DFT results

Task: estimate the r2SCAN+U+rVV10 result for Mn2FeCl6 (#136).
Answer: largest atom-resolved magnetic moment 4.47 μB, saturation magnetization 0.00 T and energetic preference for ferromagnetism over the lowest-lying alternative ordering -35.9 meV per magnetic atom